Crystal, System, Method, Remark, Result
gas-phase reaction BHF2 → BF2 + H, -, PBE0-D3(BJ), not checked against measurements, "bond strength as the dissociation enthalpy at T = 298 K 435.2 kJ mol⁻¹; ΔrS(298 K, 1 bar) 117 J/(mol K)"
gas-phase reaction PMe2Cl → PMe2 + Cl, -, ωB97M-V//PBE0-D3(BJ), -, bond strength as the dissociation enthalpy at T = 298 K 361.8 kJ mol⁻¹; Gibbs free energy of reaction at 298 K and 1 bar 322 kJ mol⁻¹; Gibbs free energy of reaction at 500 K and 1 bar 294 kJ mol⁻¹; Gibbs free energy of reaction at 700 K and 1 bar 267 kJ mol⁻¹
the gas-phase reaction MoO(NMe2)4 → MoO(NMe2)3 + NMe2, -, CCSD(T)//PBE0-D3(BJ), not checked against measurements, bond strength as the dissociation enthalpy at T = 298 K 161.1 kJ mol⁻¹
gas-phase reaction GaMe(OMe)2 → GaMe(OMe) + OMe, -, r2SCAN-D4//PBE0-D3(BJ), not checked against measurements, bond strength as the dissociation enthalpy at T = 298 K 349.7 kJ mol⁻¹
gas-phase reaction TiCl3(OCH2CF3) → TiCl3 + OCH2CF3, -, PBE0-D3(BJ), not checked against measurements, "bond strength as the dissociation enthalpy at T = 298 K 369.0 kJ mol⁻¹; ΔrS(298 K, 1 bar) 172 J/(mol K)"
the gas-phase reaction Rh(allyl)(C2H4)2 → Rh(C2H4)2 + allyl, -, PBE0-D3(BJ), not checked against measurements, "bond strength as the dissociation enthalpy at T = 298 K 249.0 kJ mol⁻¹; ΔrS(298 K, 1 bar) 189 J/(mol K)"
gas-phase reaction Ni(allyl)2 → Ni(allyl) + allyl, -, CCSD(T)//PBE0-D3(BJ), not checked against measurements; a large T1 diagnostic; the program warned about an electronic state, bond strength as the dissociation enthalpy at T = 298 K 378.9 kJ mol⁻¹
the gas-phase reaction SbCl2(OtBu) → SbCl2 + OtBu, -, r2SCAN-D4//PBE0-D3(BJ), not checked against measurements, bond strength as the dissociation enthalpy at T = 298 K 286.4 kJ mol⁻¹
gas-phase reaction SnMe3(NMe2) → SnMe2(NMe2) + Me, -, r2SCAN-D4//PBE0-D3(BJ), -, bond strength as the dissociation enthalpy at T = 298 K 240.7 kJ mol⁻¹
gas-phase reaction Ru(triaz)3 → Ru(triaz)2 + triaz, "triaz: 1,3-diisopropyltriazenido", r2SCAN-D4//PBE0-D3(BJ), not checked against measurements, bond strength as the dissociation enthalpy at T = 298 K 303.8 kJ mol⁻¹
gas-phase reaction Al(NHMe)3 → Al(NHMe)2 + NHMe, -, ωB97M-V//PBE0-D3(BJ), not checked against measurements, bond strength as the dissociation enthalpy at T = 298 K 421.0 kJ mol⁻¹; Gibbs free energy of reaction at 298 K and 1 bar 367 kJ mol⁻¹; Gibbs free energy of reaction at 500 K and 1 bar 329 kJ mol⁻¹; Gibbs free energy of reaction at 700 K and 1 bar 292 kJ mol⁻¹
gas-phase reaction Hf(NCO)4 → Hf(NCO)3 + NCO, -, PBE0-D3(BJ), not checked against measurements, "bond strength as the dissociation enthalpy at T = 298 K 522.3 kJ mol⁻¹; ΔrS(298 K, 1 bar) 183 J/(mol K)"
gas-phase reaction Ti(iPr)4 → Ti(iPr)3 + iPr, -, CCSD(T)//PBE0-D3(BJ), -, bond strength as the dissociation enthalpy at T = 298 K 253.2 kJ mol⁻¹
gas-phase reaction ZrHCl3 → ZrCl3 + H, -, ωB97M-V//PBE0-D3(BJ), not checked against measurements, bond strength as the dissociation enthalpy at T = 298 K 288.3 kJ mol⁻¹; Gibbs free energy of reaction at 298 K and 1 bar 255 kJ mol⁻¹; Gibbs free energy of reaction at 500 K and 1 bar 233 kJ mol⁻¹; Gibbs free energy of reaction at 700 K and 1 bar 210 kJ mol⁻¹
gas-phase reaction Ag(hfac)(PMe3) → Ag(hfac) + PMe3, hfac: hexafluoroacetylacetonato, ωB97M(2)//PBE0-D3(BJ), not checked against measurements, bond strength as the dissociation enthalpy at T = 298 K 171.4 kJ mol⁻¹
the gas-phase reaction Cr(C6H6)(CO)3 → Cr(C6H6)(CO)2 + CO, -, ωB97M-V//PBE0-D3(BJ), "this method missed its lab check; unsure, as CCSD(T) disagrees; a ground state's spin is unsure", bond strength as the dissociation enthalpy at T = 298 K 172.7 kJ mol⁻¹; Gibbs free energy of reaction at 298 K and 1 bar 120 kJ mol⁻¹; Gibbs free energy of reaction at 500 K and 1 bar 83 kJ mol⁻¹; Gibbs free energy of reaction at 700 K and 1 bar 47 kJ mol⁻¹
the gas-phase reaction HfF4(NH2Me) → HfF4 + MeNH2, -, PBE0-D3(BJ), not checked against measurements, "bond strength as the dissociation enthalpy at T = 298 K 105.4 kJ mol⁻¹; ΔrS(298 K, 1 bar) 143 J/(mol K)"
the gas-phase reaction B(iPr)Cl2 → BCl2 + iPr, -, ωB97M(2)//PBE0-D3(BJ), not checked against measurements, bond strength as the dissociation enthalpy at T = 298 K 421.9 kJ mol⁻¹
gas-phase reaction W(CF3)Cl5 → WCl5 + CF3, -, CCSD(T)//PBE0-D3(BJ), spin-orbit coupling is treated only roughly, bond strength as the dissociation enthalpy at T = 298 K 87.3 kJ mol⁻¹
gas-phase reaction GaCl3(PMe3) → GaCl3 + PMe3, -, PBE0-D3(BJ), this method missed its lab check, "bond strength as the dissociation enthalpy at T = 298 K 156.8 kJ mol⁻¹; ΔrS(298 K, 1 bar) 156 J/(mol K)"
gas-phase reaction AlMe2(Me-amd) → AlMe2 + Me-amd, "Me-amd: N,N'-dimethylacetamidinato", r2SCAN-D4//PBE0-D3(BJ), not checked against measurements, bond strength as the dissociation enthalpy at T = 298 K 473.3 kJ mol⁻¹
gas-phase reaction Fe(mmp)3 → Fe(mmp)2 + mmp, mmp: 1-methoxy-2-methyl-2-propoxo, PBE0-D3(BJ), not checked against measurements, "bond strength as the dissociation enthalpy at T = 298 K 251.0 kJ mol⁻¹; ΔrS(298 K, 1 bar) 221 J/(mol K)"
gas-phase reaction SnCl3(NEtMe) → SnCl3 + NEtMe, -, CCSD(T)//PBE0-D3(BJ), not checked against measurements, bond strength as the dissociation enthalpy at T = 298 K 257.7 kJ mol⁻¹
gas-phase reaction In(tBu)Cl2 → InCl2 + tBu, -, CCSD(T)//PBE0-D3(BJ), not checked against measurements, bond strength as the dissociation enthalpy at T = 298 K 228.0 kJ mol⁻¹
gas-phase reaction Se(NiPr2)2 → Se(NiPr2) + NiPr2, -, ωB97M(2)//PBE0-D3(BJ), not checked against measurements, bond strength as the dissociation enthalpy at T = 298 K 162.1 kJ mol⁻¹
gas-phase reaction TiBr2 → TiBr + Br, -, PBE0-D3(BJ), -, "bond strength as the dissociation enthalpy at T = 298 K 413.5 kJ mol⁻¹; ΔrS(298 K, 1 bar) 118 J/(mol K)"
the gas-phase reaction Be(OiPr)2 → Be(OiPr) + OiPr, -, PBE0-D3(BJ), not checked against measurements, "bond strength as the dissociation enthalpy at T = 298 K 491.6 kJ mol⁻¹; ΔrS(298 K, 1 bar) 173 J/(mol K)"
gas-phase reaction RuF6 → RuF5 + F, -, CCSD(T)//PBE0-D3(BJ), not checked against measurements, bond strength as the dissociation enthalpy at T = 298 K 153.3 kJ mol⁻¹
gas-phase reaction Fe(C6H6)(cod) → Fe(C6H6) + cod, "cod: 1,5-cyclooctadiene", ωB97M-V//PBE0-D3(BJ), not checked against measurements; the functionals disagree widely; spin-contaminated, bond strength as the dissociation enthalpy at T = 298 K 201.2 kJ mol⁻¹; Gibbs free energy of reaction at 298 K and 1 bar 137 kJ mol⁻¹; Gibbs free energy of reaction at 500 K and 1 bar 93 kJ mol⁻¹; Gibbs free energy of reaction at 700 K and 1 bar 50 kJ mol⁻¹
the gas-phase reaction AlF(OH)2 → Al(OH)2 + F, -, ωB97M(2)//PBE0-D3(BJ), not checked against measurements, bond strength as the dissociation enthalpy at T = 298 K 647.6 kJ mol⁻¹
gas-phase reaction Bi(SiH3)Cl2 → BiCl2 + SiH3, -, CCSD(T)//PBE0-D3(BJ), not checked against measurements, bond strength as the dissociation enthalpy at T = 298 K 198.3 kJ mol⁻¹
gas-phase reaction Pd(iPr-fmd)2 → Pd(iPr-fmd) + iPr-fmd, "iPr-fmd: N,N'-diisopropylformamidinato", ωB97M(2)//PBE0-D3(BJ), not checked against measurements, bond strength as the dissociation enthalpy at T = 298 K 353.4 kJ mol⁻¹